Simulation summary

Q: What does TASK give for interstitial H near the interface of Al2O3 on In0.5Ga0.5As(110) (0.2 Å into the amorphous Al2O3 from interface 2, the lower (110) face of In0.5Ga0.5As against Al2O3, bonded to 1 As at charge +1, bonded to 1 Al + 1 Ga at charge -1) (remark: one site in one model; includes a wider rearrangement of the stack; the same calculation in HSE06 missed its lab check)?
A: The ε(+1/-1) − E_VBM, In0.5Ga0.5As is 0.77 eV.